[SCAN] cubic NbSrO₃: mean density of states in a window of roughly ±0.2 eV centred on EF = 0.233 states/eV per atom
[RPBE] TaTiC (P3m1): formation energy per atom = -0.6 eV per atom
[Tersoff (force field)] GeSi₅ (I4̄m2), under biaxial strain of -0.75% in the (001) plane: strain energy per atom = 1.040 meV/atom, mean in-plane normal stress in the tension-positive convention = -1.092 GPa
[PBE+D3] Cu₂FBr (Pmmn): theoretical band gap = 0.0 eV
[SevenNet-0 (machine-learned potential)] FeTi₂S₄ (iron titanium sulfide) (C2/m), +3% (001) biaxial strain, out-of-plane dimension fixed: strain energy per atom = 4.586 meV/atom, mean in-plane normal stress in the tension-positive convention = 1.325 GPa
[LDA+U] TaVO₅ (tantalum vanadium oxide) (I4mm), using the TaNbO₅ cell parameters (remark: doubtful: the gap is so narrow that the bands may be crossed or inverted): theoretical band gap = 0.1 eV
[PBE] LiCa₄GaAs₄ (lithium calcium gallium arsenide) (Cm), under uniaxial strain of +0.8% in the [001] direction: distance from arsenic to the furthest atom in its first coordination sphere = 3.111 Å, average Poisson strain = -0.194 %
[HSE06] HgGeTe2, sheet: theoretical band gap = 0.2 eV
[MACE-MPA-0 (machine-learned potential)] LaBiTi₂O₆ (lanthanum bismuth titanium oxide) (R32): mean atomic volume = 13 A^3/atom
[PBE] Zr₆TiTe₂ (zirconium titanium telluride) (P6̄2m) (remark: without LO-TO splitting): highest Γ-point phonon frequency = 267 cm^-1
[PET-MAD-S 1.6 (machine-learned potential)] LaYPt4Pb4 (P4mm): wavenumber of the lowest-lying optical phonon at the Brillouin zone centre (negative if imaginary) = -52.00 cm^-1
[HSE06@PBE] Ge₂Si (C2/m), pressure: 4 GPa: theoretical Eg^dir = 1.639 eV